Calculated properties

DFT-PBEsol run on A15 PdV3, Nb atom occupying a Pd lattice site, sublattice concentration 1/8 finished: electronic density of states near the Fermi level (within about 0.4 eV) = 1.239 states/eV per atom
optPBE-vdW run on Al2Ti (space group Cmmm), Sb atom occupying an Al lattice site (site 1 of 3), sublattice concentration 1/24 finished: electronic density of states near the Fermi level (within about 0.4 eV) = 0.480 states/eV per atom
MS-B86bl run on SnAl3Ga2Ba5 (space group P-6m2), Cd atom occupying a Ga lattice site, 25% Cd doping finished: electronic density of states near the Fermi level (within about 0.4 eV) = 0.402 states/eV per atom
LAK run on YMg6Ca (space group P4/mmm), Zn atom occupying a Mg lattice site (site 1 of 2), sublattice concentration 1/24 finished: electronic density of states near the Fermi level (within about 0.4 eV) = 0.640 states/eV per atom